First-principles data

zinc-blende Ge0.5Si0.5, oxygen at an interstitial site, using elemental reference phases for the atomic chemical potentials
functional: DFT-HSE06
remark: a lower state may be missing; not checked against measurements
formation energy with Fermi level in mid gap: -1.78 eV
most stable charge with Fermi level in mid gap: 0.00 e
formation energy with Fermi level at valence band top (charge 0): -1.78 eV

rhombohedral Sb2Te3 (R-3m), interstitial F, with the pure elements as reservoirs
functional: r2SCAN+rVV10 with HSE06 band edges
remark: an unsure finite-size correction; a lower state may be missing; not checked against measurements
formation energy with Fermi level in mid gap: -2.52 eV
most stable charge with Fermi level in mid gap: -1 e

wurtzite OZn (P63mc), phosphorus at an interstitial site, using elemental reference phases for the atomic chemical potentials
functional: DFT-HSE06
remark: a lower state may be missing; an unsure finite-size correction; the guest may have taken a host atom's site; not checked against measurements
formation energy with Fermi level in mid gap: -0.49 eV
most stable charge with Fermi level in mid gap: 5 e
formation energy with Fermi level at valence band top (charge +5): -6.85 eV

rhombohedral BaO3Ti, hafnium substituting for titanium, using elemental reference phases for the atomic chemical potentials
functional: DFT-HSE06
remark: a hybrid suits this metal reservoir poorly; not checked against measurements
formation energy with Fermi level in mid gap: -1.01 eV
most stable charge with Fermi level in mid gap: 0.00 e
formation energy with Fermi level at valence band top (charge 0): -1.01 eV

C (Fd-3m), interstitial Ag, with the pure elements as reservoirs
functional: r2SCAN with HSE06 band edges
remark: a lower state may be missing; not converged with the cell's size; not checked against measurements
formation energy with Fermi level in mid gap: 25.11 eV
most stable charge with Fermi level in mid gap: 0.00 e

rutile O2Ti, barium substituting for titanium, using elemental reference phases for the atomic chemical potentials
functional: rev-vdW-DF2 with HSE06 band edges
remark: not converged with the cell's size; not checked against measurements
formation energy with Fermi level in mid gap: 6.32 eV
most stable charge with Fermi level in mid gap: -2 e

CuAu-ordered Ga0.5Al0.5As (P-4m2), gadolinium substituting for gallium, ordered alloy, chemical potentials referenced to the elemental phases
functional: rev-vdW-DF2 with HSE06 band edges
remark: the guest's 4f shell is frozen; not checked against measurements
formation energy with Fermi level in mid gap: -0.10 eV
most stable charge with Fermi level in mid gap: 0.00 e

wurtzite AlN (P63mc), interstitial Ru, with the pure elements as reservoirs
functional: DFT-HSE06
remark: a lower state may be missing; a hybrid suits this metal reservoir poorly; not checked against measurements
formation energy with Fermi level in mid gap: 7.21 eV
most stable charge with Fermi level in mid gap: 2 e
formation energy with Fermi level at valence band top (charge +3): 1.18 eV
formation energy with Fermi level at valence band top (charge +2): 1.61 eV
formation energy with Fermi level at valence band top (charge +1): 5.05 eV
formation energy with Fermi level at valence band top (charge 0): 8.81 eV

α-GeTe (R3m), sodium substituting for germanium, using elemental reference phases for the atomic chemical potentials
functional: r2SCAN+rVV10 with HSE06 band edges
remark: not checked against measurements
formation energy with Fermi level in mid gap: -1.93 eV
most stable charge with Fermi level in mid gap: -1 e

hexagonal La2O3 (P-3m1), niobium substituting for lanthanum, using elemental reference phases for the atomic chemical potentials
functional: rev-vdW-DF2 with HSE06 band edges
remark: not checked against measurements
formation energy with Fermi level in mid gap: 2.16 eV
most stable charge with Fermi level in mid gap: 2 e

ordered In0.75Al0.25As (P-43m), titanium substituting for indium, ordered alloy, chemical potentials referenced to the elemental phases
functional: DFT-HSE06
remark: a hybrid suits this metal reservoir poorly; not checked against measurements
formation energy with Fermi level in mid gap: -0.18 eV
most stable charge with Fermi level in mid gap: 0.00 e
formation energy with Fermi level at valence band top (charge +1): -0.56 eV
formation energy with Fermi level at valence band top (charge 0): -0.18 eV

monoclinic ZrO2 (P21/c), Fe on Zr's site, with the pure elements as reservoirs
functional: DFT-HSE06
remark: a hybrid suits this metal reservoir poorly; not checked against measurements
formation energy with Fermi level in mid gap: 6.67 eV
most stable charge with Fermi level in mid gap: -1 e
formation energy with Fermi level at valence band top (charge +2): 7.29 eV
formation energy with Fermi level at valence band top (charge 0): 8.54 eV
formation energy with Fermi level at valence band top (charge -1): 9.30 eV
formation energy with Fermi level at valence band top (charge -2): 12.76 eV

cubic Dy2O3, titanium substituting for dysprosium, at the 8a Wyckoff position, CN = 6 (O), d_avg = 2.28 Å, Δμi = 0 for all exchanged species, referenced to the pure elements
functional: r2SCAN with HSE06 band edges
remark: the guest's 4f shell is frozen; not checked against measurements
formation energy with Fermi level in mid gap: 0.75 eV
most stable charge with Fermi level in mid gap: 1 e

zinc-blende CdS (F-43m), Ru on Cd's site, with the pure elements as reservoirs
functional: DFT-HSE06
remark: a hybrid suits this metal reservoir poorly; not checked against measurements
formation energy with Fermi level in mid gap: 2.39 eV
most stable charge with Fermi level in mid gap: 1 e
formation energy with Fermi level at valence band top (charge +2): 0.61 eV
formation energy with Fermi level at valence band top (charge +1): 1.34 eV
formation energy with Fermi level at valence band top (charge 0): 2.42 eV

bixbyite In2O3, ruthenium substituting for indium, at the 8a Wyckoff position, CN = 6 (O), d_avg = 2.18 Å, Δμi = 0 for all exchanged species, referenced to the pure elements
functional: r2SCAN with HSE06 band edges
remark: not checked against measurements
formation energy with Fermi level in mid gap: 0.90 eV
most stable charge with Fermi level in mid gap: 2 e

sphalerite TeZn, yttrium substituting for zinc, using elemental reference phases for the atomic chemical potentials
functional: r2SCAN+rVV10 with HSE06 band edges
remark: not checked against measurements
formation energy with Fermi level in mid gap: -0.90 eV
most stable charge with Fermi level in mid gap: 1 e

cubic AlSb, phosphorus substituting for antimony, using elemental reference phases for the atomic chemical potentials
functional: DFT-HSE06
remark: not checked against measurements
formation energy with Fermi level in mid gap: -0.50 eV
most stable charge with Fermi level in mid gap: 0.00 e
formation energy with Fermi level at valence band top (charge 0): -0.50 eV

2H-Se2W, tellurium substituting for selenium, using elemental reference phases for the atomic chemical potentials
functional: rev-vdW-DF2 with HSE06 band edges
remark: not checked against measurements
formation energy with Fermi level in mid gap: 0.86 eV
most stable charge with Fermi level in mid gap: 0.00 e

rhombohedral LiNbO3 (R3c), titanium substituting for lithium, using elemental reference phases for the atomic chemical potentials
functional: DFT-HSE06
remark: a hybrid suits this metal reservoir poorly; not checked against measurements
formation energy with Fermi level in mid gap: -4.54 eV
most stable charge with Fermi level in mid gap: 3 e
formation energy with Fermi level at valence band top (charge +3): -12.38 eV
formation energy with Fermi level at valence band top (charge +2): -8.64 eV
formation energy with Fermi level at valence band top (charge +1): -4.07 eV
formation energy with Fermi level at valence band top (charge 0): 0.60 eV

ordered Ga0.125Al0.875N (Cm), iron substituting for gallium, ordered alloy, chemical potentials referenced to the elemental phases
functional: r2SCAN with HSE06 band edges
remark: not checked against measurements
formation energy with Fermi level in mid gap: 1.60 eV
most stable charge with Fermi level in mid gap: 0.00 e

3C-SiC (F-43m), Co on C's site, with the pure elements as reservoirs
functional: rev-vdW-DF2 with HSE06 band edges
remark: not checked against measurements
formation energy with Fermi level in mid gap: 3.61 eV
most stable charge with Fermi level in mid gap: 1 e

zinc-blende AlP (F-43m), interstitial H, with the pure elements as reservoirs
functional: DFT-HSE06
remark: not checked against measurements
formation energy with Fermi level in mid gap: 1.26 eV
most stable charge with Fermi level in mid gap: 1 e
formation energy with Fermi level at valence band top (charge +1): 0.12 eV
formation energy with Fermi level at valence band top (charge -1): 2.85 eV

cuprite Cu2O, boron substituting for oxygen, using elemental reference phases for the atomic chemical potentials
functional: rev-vdW-DF2 with HSE06 band edges
remark: not checked against measurements
formation energy with Fermi level in mid gap: 2.95 eV
most stable charge with Fermi level in mid gap: 0.00 e

C-type O3Sc2, arsenic substituting for oxygen, using elemental reference phases for the atomic chemical potentials
functional: r2SCAN with HSE06 band edges
remark: not checked against measurements
formation energy with Fermi level in mid gap: 8.27 eV
most stable charge with Fermi level in mid gap: 1 e